Computed values

We ran TASK on an O vacancy with added 2 H near the interface of amorphous HfO2 on amorphous SiO2 (1.2 Å into the amorphous HfO2 from interface 1) (remark: one site in one model; the passivant doesn't stay bonded at the defect; the same calculation in HSE06 missed its lab check) and found that its (+4/+2) charge transition level above the a-HfO2 VBM is 2.31 eV.